At the DFT-HSE06 level, a 2D form of Mo2SeTe3 (remark: doubtful: the k-points may have missed a band edge, or a crossing of bands) shows a calculated E_gap of 0.2 eV. At the r²SCAN+SOC level, Au (space group Fm-3m) shows a density of states within about 0.2 eV of the Fermi energy of 0.281 states/eV per atom and a mean Fermi velocity ⟨vF⟩ of 13.67 10⁵ m/s. According to DFT-PBEsol, indium disilicate (space group C2/m, #12) (remark: doubtful: it includes the strain energy of another functional's geometry) has an E_form of -2.3 eV/atom. According to vdW-DF-C09, VOClBr (space group Imm2, #44) has a volume of 19 Å³/atom. According to DFT-PBE, the neutral hydrogen interstitial in zinc blende gallium(III) nitride (cell size N_atoms = 32) has a largest displacement magnitude among host-lattice atoms of 0.200 Å. At the DFT-PBE level, HfSnS4 (space group Imma, #74) shows a mh* (harmonic average over directions) of 0.338 m₀. At the DFT-PBEsol level, the (001) facet of tetragonal tin(II) fluoride (film 6.2 angstroms in thickness) shows a CBM depth below vacuum of 3.0 eV. According to DFT (LDA), ScRu3C (space group Pm-3m, #221) (remark: doubtful) has a density of states within about 0.4 eV of the Fermi energy of 0.663 states/eV per atom. At the DFT-PBE level, a boron-for-silicon substitution (site 2 of 4) in SiGe (space group P3m1, #156) (1 of 16 replaced) shows a length of lattice vector a of 3.913 Å, a c of 12.86 Å, an average distance from the impurity site to the 4 nearest atoms of 2.148 Å and a per-atom volume change ΔV/V0 of -2.595 %. At the DFT-r2SCAN level, TaW6Mo (space group R-3m, #166) shows a density of states within about 0.4 eV of the Fermi energy of 0.362 states/eV per atom. At the DFT-PBEsol level, a lithium-for-sodium substitution in rock salt sodium fluoride (space group Fm-3m, #225) (1 of 16 replaced) shows a length of lattice vector a of 4.614 Å, an average distance from the impurity site to the 6 nearest atoms of 2.198 Å and a per-atom volume change ΔV/V0 of -2.060 %. According to DFT (LDA), Sn2Ge5Si (space group R3m, #160) has a density of states within about 0.4 eV of the Fermi energy of 0.065 states/eV per atom. According to DFT-r2SCAN, AlIn2GaP3As (space group P1, #1) has an E_form of -0.5 eV/atom. At the PET-MAD-S 1.6 (machine-learned potential) level, the (100) surface of beta-tin-type InSb (space group I-4m2) (8.7 Å film) shows a γ_surf of 0.4 J/m2. At the DFT-PBE level, Ga3PSb2 (space group P3m1, #156) shows a length of lattice vector a of 4.220 Å and a c of 20.89 Å. At the DFT-PBE level, a (111) film of Fe (about 8 Å thick, with Co for the outermost Fe) shows a net magnetization of 1.6 Bohr magnetons per atom. At the DFT-PBEsol level, GaAlB2N4 (space group Cm) shows a calculated E_gap of 3.9 eV. At the DFT-PBE level, the (101) facet of CoNiSi4 (space group P4/mmm, #123) (film 12.4 angstroms in thickness) shows a work function Φ of 4.9 eV. According to DFT-PBE, the (100) facet of TiBrCl (space group P4/nmm, #129) (film 11.5 angstroms in thickness) has an average nearest-neighbor distance of 2.609 Å, a film thickness t from the outermost nuclear positions of 10.84 Å and a minimum distance between any two atoms of 2.442 Å. According to DFT-PBEsol, a neutral selenium antisite on the bismuth site (next to 1 Se and 5 Te) in a sheet of Bi2Sb2SeTe5 (cell size N_atoms = 20) has a work function Φ of 5.1 eV. At the DFT-PBEsol level, the (10-10) surface of PbSnS2 (space group R-3m) (7.3 Å film) (remark: doubtful: it includes the strain energy of another functional's geometry) shows a γ_surf of 0.3 J/m2. At the PET-OMat-S+D3(BJ) (machine-learned potential) level, Mg3ZnSe3Te (space group P1, #1) shows a volume of 27 Å³/atom. At the DFT (LDA) level, a (100) film of W3Ge2Si4 (about 12 Å thick ({112} on the underlying tetragonal axes), with V for the outermost Si) shows an average nearest-neighbor distance of 2.487 Å, a vertical distance between the top and bottom atoms of 11.00 Å and a separation between a replacement atom and the closest atom in the rest of the thin film of 2.380 Å. At the DFT-PBE level, AlGa3B2P6 (space group Pm, #6) shows an electron band mass of 0.49 m₀.